Calculated properties

PBEsol gives U2Cr3Si in P63/mmc a N(E) within ~0.4 eV of EF of 1.509 states/eV per atom.

vdW-DF-C09 gives Ru2Ni in Pnma (lattice parameters set to Co2Ni values) a N(E) within ~0.4 eV of EF of 0.936 states/eV per atom.

r²SCAN+rVV10 predicts that Ba3SrNi2P2O12 in P-4m2 has a N(E) within ~0.4 eV of EF of 0.446 states/eV per atom, a spin polarization near EF of -65.62 % and a maximum atom-resolved spin moment of 1.744 Bohr magnetons.

MS1 gives TaNb2MoS8 in Pmm2 (at 1.5 GPa) a N(E) within ~0.4 eV of EF of 0.537 states/eV per atom.

PBEsol predicts that CaMg2CrSe4 in Fmmm (remark: not the ground state; doubtful: it relaxed to a cell whose proportions differ from the given one's by over 8%) has a N(E) within ~0.4 eV of EF of 0.274 states/eV per atom and a maximum atom-resolved spin moment of 3.462 Bohr magnetons.

r2SCAN predicts that MgTi2O4 spinel in Fd-3m (-1.2% [111] uniaxial strain) has a N(E) within ~0.4 eV of EF of 0.585 states/eV per atom, a strain energy of 0.941 meV per atom and a σ_uniaxial (tensile > 0) of -2.183 GPa.

PBEsol predicts that NpSi3 in P4/mmm has a N(E) within ~0.4 eV of EF of 1.141 states/eV per atom, a Hill-averaged shear modulus GH of 100.7 GPa, a polycrystalline Young's modulus (Hill) of 238.3 GPa, a C11 of 221.5 GPa, a C12 of 88.87 GPa and a C13 of 62.21 GPa.

r2SCAN gives Pt2Cu4Al9 in P-3m1 (lattice parameters set to Ni2Cu4Al9 values) a N(E) within ~0.4 eV of EF of 0.217 states/eV per atom.